{"formula": "a-In-Ga-Zn-O (In:Ga:Zn = 5:1:3) containing an H_i defect", "case": "q = -1, H–In = 1.96 and 1.96 Å, nearest O at 2.57 Å from H", "xc": "r²SCAN", "remark": "a learned potential made the glass; this method's wavenumbers just missed their lab check", "harmonic ν_max of H [cm⁻¹]": 1376, "net Bader charge of H [e]": -0.49}
{"formula": "β-Si₃N₄", "case": "calcium incorporated on the silicon sublattice, q = -2, defect density 1×10²⁰ cm⁻³, without phonon-carrier scattering", "xc": "PBEsol (partly with r2SCAN force constants) + T-matrix and Boltzmann transport", "remark": "the same calculation in r2SCAN missed its lab check on dopants that give free carriers; the defect's scattering is probably a little low; this method makes the pure crystal's conductivity far too high", "average inverse relaxation time for phonon-defect scattering at 2 THz (force-constant change ΔK only) [ns⁻¹]": 12, "average inverse relaxation time for phonon-defect scattering at 3 THz (force-constant change ΔK only) [ns⁻¹]": 180, "average inverse relaxation time for phonon-defect scattering at 4 THz (force-constant change ΔK only) [ns⁻¹]": 220, "average inverse relaxation time for phonon-defect scattering at 6 THz (force-constant change ΔK only) [ns⁻¹]": 250, "average inverse relaxation time for phonon-defect scattering at 8 THz (force-constant change ΔK only) [ns⁻¹]": 200, "average inverse relaxation time for phonon-defect scattering at 12 THz (force-constant change ΔK only) [ns⁻¹]": 140}
{"formula": "adsorbate-free Mo (110) facet", "case": "intact adsorbed AlMe2(OiPr), θ = 0.89 nm⁻²", "xc": "r2SCAN on r2SCAN+rVV10 geometries", "remark": "at best metastable, as a reacted form is lower", "work function (WF) of the surface with the adsorbed species [eV]": 3.90}
{"formula": "F_i in a-In-Zn-O (In:Zn = 1:2)", "case": "EF at the CBM, referenced to ½F₂", "xc": "DD-PBE0", "remark": "a learned potential made the glass; not checked against measurements", "standard deviation of the defect formation energy across sites (q = -1) [eV]": 0.23}